Computed values

compound; space group; system; functional; ΔEf [eV per atom]
Ca26LiO27; Fm-3m, cubic; -; r2SCAN meta-GGA; -3.1
Hf3AlN4; Pm-3m, cubic; -; r2SCAN+rVV10; -1.6
Zn7Mg12Ba2; P-6, hexagonal; -; r2SCAN meta-GGA; -0.1
In2Bi2Te5; P-3m1, trigonal; -; vdW-DF-cx; -0.2
titanium(III) oxyfluoride (TiOF); P2_1/c, monoclinic; -; r2SCAN meta-GGA; -3.4
Hg4SeS3; P-43m, cubic; -; r2SCAN+rVV10; -0.2
PtSr4; Cmce, orthorhombic; -; r2SCAN meta-GGA; -0.5
Ca3ZrTi2B6O18; P-3, trigonal; -; r2SCAN meta-GGA; -3.1
Ga31ReSb8As24; R3m, rhombohedral; -; r2SCAN meta-GGA; -0.3
Cs8K8Pb15AuCl48; P1; -; r2SCAN+rVV10; -1.8
Al2Ta3C; P4_132, cubic; -; DFT (PBEsol); -0.5
NiTa; Cmcm, orthorhombic; -; r2SCAN meta-GGA; -0.2
As3Se4; R-3m, rhombohedral; -; r2SCAN+D4; 0.0
Hf2Sc3Sb3; Pnma, orthorhombic; -; r2SCAN+rVV10; -0.8
SrCaO4; C2, monoclinic; -; r2SCAN meta-GGA; -2.1
GaHgSbTe; R3m, rhombohedral; -; r2SCANh; -0.2
Zn2Ca2Te; R-3m, rhombohedral; spin-restricted; r2SCAN meta-GGA; -0.9
Rh2LaSb2; P4/nmm, tetragonal; -; r2SCAN meta-GGA; -0.9
InAg2Sr; Pnma, orthorhombic; -; r2SCAN meta-GGA; -0.3
TiCa16Ge15O48; P-1, triclinic; -; r2SCANh; -2.5
CuDy2Ge2O8; Cm, monoclinic; -; r2SCAN meta-GGA; -2.5
MoInS2; P-6m2, hexagonal; -; r2SCAN meta-GGA; -0.7
SnCaBr4; C2/m, monoclinic; -; rev-vdW-DF2; -1.4
InPd3Sc4; Im-3m, cubic; -; r2SCAN meta-GGA; -0.8
Hg3TeS2; Cc, monoclinic; -; HSE06 hybrid DFT; -0.2
CoTi4N2; Cmcm, orthorhombic; -; r2SCAN+rVV10; -1.3
CuHf4Si4; C2/m, monoclinic; -; r2SCAN+rVV10; -0.8
Pd2Te3; R-3m, rhombohedral; -; r2SCAN+rVV10; -0.3
GaAgSeS; Cc, monoclinic; -; HSE06+D3; -0.6
ScLiSeS; P3m1, trigonal; -; r2SCAN+rVV10; -1.9
Mg2BaO3; Immm, orthorhombic; spin-restricted; r2SCAN meta-GGA; -2.8
SrCaTiNbO6; F-43m; -; r2SCAN+rVV10; -3.3